Simulation summary

formula, system, theory, remark, change in oxygen K-edge X-ray absorption onset energy from that of the same atom without the defect [eV], E_centroid(with defect) − E_centroid(without defect) for the same atom's O K-edge absorption [eV]
amorphous InGaZnO4 of low density (5.53 g/cm³), "O atom (neighbours Ga at 1.86 Å (which has 4 O), Zn at 1.94 Å (4 O), Zn at 2.06 Å (4 O), Zn at 2.09 Å (5 O); 2.32 Å from the defect) at an O vacancy (charge +2; the missing O was bonded to 1 In and 3 Zn; nearest metals Zn at 2.1 Å, In at 2.2 Å, Zn at 2.7 Å, Zn at 2.8 Å and Ga at 3.3 Å)", LAK with a full core hole on r2SCAN geometries, such values missed their lab check; a learned potential made the glass, 0.26, -0.09
glassy Ga2O3, "O atom (of a hydroxyl; neighbours Ga at 1.86 Å (which has 5 O), Ga at 1.95 Å (5 O); H at 0.970 Å; 0.97 Å from the defect) at interstitial H (charge +1; as a hydroxyl; nearest metals Ga at 2.3 Å, Ga at 2.3 Å, Ga at 2.8 Å, Ga at 2.8 Å and Ga at 3.2 Å)", r2SCAN with a full core hole, such values missed their lab check; a learned potential made the glass, 2.73, 0.95